- gaseous [Ag(NEtMe)]2: PBE0-D3(BJ) Ag-N distance (centre to ligand) 2.254 Å, intrinsic atomic orbital charge on the central Ag 0.54 e, Bader charge on the central Ag 0.46 e, distance between the two central atoms 2.698 Å
- gaseous Ag(N2)⁻, singlet, anion of: (dinitrogen)silver: ωB97X-D3(BJ) Ag-N distance (center to ligand) 4.544 Å